Calculated properties

| compound | symmetry | case | method | remark | result |
|---|---|---|---|---|---|
| intermetallic VFe4Pd | F-43m, cubic | - | MACE-MPA-0 (machine-learned potential) | without LO-TO splitting | highest-frequency Γ mode without LO–TO splitting 294 cm^-1 |
| magnesium zinc oxide MgZnO2 | P4/nmm, tetragonal | at 8 gigapascals | rigid-ion Morse (force field) | - | cell volume per atom 8.9 Å³/atom |
| Ru7Rh | Fmm2 | - | HSE06 | doubtful: it includes the strain energy of another functional's geometry | formation energy 0.01 eV per atom |
| MoSbBi | I4/mmm | +1.5% biaxial strain in the (001) plane | rVV10 | doubtful | mean density of states in a window of roughly ±0.2 eV centred on E_F 0.588 states/eV per atom |
| Ba4I4SSe3 | C2, monoclinic | - | PET-OMat-S (machine-learned potential) | - | formation energy -1.64 eV per atom |
| AsGa3InSb3 | Pmm2, orthorhombic | +1.5% strain along [100], no Poisson relaxation | PBEsol | - | lowest optical phonon frequency at Γ (imaginary shown as negative) 39.43 cm^-1 |
| chalcopyrite As2MgSi | I-42d, tetragonal | (001) plane strained biaxially by -3% | HSE06 | - | cell volume per atom 22.9 Å³/atom |
| zirconium palladium aluminum antimonide Zr2Pd2AlSb | I-42d, tetragonal | - | PET-OMat-S (machine-learned potential) | without LO-TO splitting | highest-frequency Γ mode without LO–TO splitting 285 cm^-1 |
| yttrium iron silicide YFeSi | P4/nmm, tetragonal | - | r²SCAN | - | lowest optical phonon frequency at Γ (imaginary shown as negative) 139.7 cm^-1 |
| SrCa3Ag6Ga2 | R3m | - | WC | - | mean density of states in a window of roughly ±0.4 eV centred on E_F 0.493 states/eV per atom |
| magnesium cadmium oxide MgCdO2 | C2/c, monoclinic | - | HSE06 | - | calculated bandgap energy 2.53 eV |
| TiIr | Cmcm | - | HSE06 | - | mean density of states in a window of roughly ±0.2 eV centred on E_F 0.406 states/eV per atom; energy per atom referenced to the Cmmm structure 16.23 meV/atom |